thermal ALD of Mo on Mo(110) from MoCp(CO)2(NO), then O2 (doses: 10 Pa for 2 s then 100 Pa for 10 s, with 5 s purges) was studied in a mean-field microkinetic model on RPBE//rev-vdW-DF2 (worse than guessing on published processes) (remark: this model missed its lab check; the model has no sink for the precursor's carbon, so any that stays limits growth; saturation is unsure, as dense layers rebuild the surface; self-limited growth, with solid Mo4O11 favoured), where its net Mo growth per cycle at 300 °C equals 0.17 atoms/nm² and its net Mo growth per cycle at 400 °C equals 0.76 atoms/nm².